Simulation summary

* Ir₂SnGe [No. 187], 3 + 3 superlattice: DFT (r2SCAN) average volume per atom 17.9 Å^3/atom
* MoPtPd [No. 44]: PBEsol+DMFT largest persistent d-electron local moment in the paramagnet 0.143 μ_B, largest unscreened (instantaneous) d-shell local moment 1.810 μ_B, quasiparticle mass enhancement 1.116
* ZrS2 [R-3m]: hybrid DFT (HSE06) calculated band gap Eg 1.63 eV; vs lab value: ZrS2 (phase not stated): band gap = 1.7 eV (bulk)
* V4MnCrAl2 [P-4m2], 1 + 1 superlattice: DFT (PBEsol) density of states N(E) averaged over approximately EF ± 0.4 eV 1.119 states/eV per atom
* CoCuF₄ [No. 65], 1 + 1 superlattice: v2-sregTM density of states N(E) averaged over approximately EF ± 0.4 eV 0.326 states/eV per atom, spin polarization near the Fermi level -96.90 %, max. atomic spin moment ms 2.803 μ_B
* Nb₅V₅Pd₂ [No. 51], 2 + 2 superlattice: DFT (PBEsol) ΔHf -0.05 eV/atom
* Sc₃Bi₂Te [No. 164]: hybrid DFT (HSE06) ΔHf -1.00 eV/atom
* TaNb₂Ge₂ [No. 127]: PET-MAD-S 1.6 (machine-learned potential) average volume per atom 16.6 Å^3/atom
* TaIr₅ [No. 65]: vdW-DF (remark: doubtful: it includes the strain energy of another functional's geometry) ΔHf -0.40 eV/atom
* LiBaCaCuO₄ [No. 47], 1 + 1 superlattice: BEEF-vdW (remark: doubtful: it includes the strain energy of another functional's geometry) ΔHf -1.95 eV/atom
* Ru2P2SeS [Pc], 2 + 2 superlattice: DFT (r2SCAN) ΔHf -0.60 eV/atom
* Sn3Pb3SeSTe4 [P1], 2 + 2 superlattice: hybrid DFT (HSE06) average volume per atom 31.7 Å^3/atom
* BaSrMgZnSi₂ [No. 25], 1 + 1 superlattice: DFT (PBEsol) average volume per atom 24.8 Å^3/atom
* SnPbSb₂O₄ICl [No. 8], 2 + 2 superlattice: MS2 electron effective mass 0.37 m₀
* MoWBC₂ [No. 44], 1 + 1 superlattice: optPBE-vdW ΔHf 0.30 eV/atom
* Sc₂Te₃ [No. 109]: hybrid DFT (HSE06) ΔHf -1.12 eV/atom